DFT results

Within DFT (r2SCAN), hexagonal Co$_3$Pd (P-6m2) is found to have a near-Fermi-level density of states (DOS, window half-width ≈ 0.4 eV) of 0.759 states/eV per atom, a spin polarization around the Fermi energy of -66.22 % and a maximum local spin moment of 1.906 μB.

tetragonal ordered Hf$_{0.6}$Ti$_{0.4}$N (I4/mmm) was studied in r²SCAN+rVV10, where its near-Fermi-level density of states (DOS, window half-width ≈ 0.4 eV) equals 0.389 states/eV per atom.